DFT results

Within LAK on r2SCAN geometries, an O atom (bonded to 3 In and 1 Zn; 3.67 Å from the defect) at interstitial H (charge +1; as a hydroxyl; nearest metals In at 2.6 Å, In at 2.7 Å, In at 2.8 Å, Ga at 2.8 Å and Zn at 2.9 Å) in amorphous InGaZnO4 (cooled at 270 K/ps) (remark: such values missed their lab check; a learned potential made the glass; includes a lasting rearrangement of the glass) is found to have a C_Q(¹⁷O) of 1.39 MHz.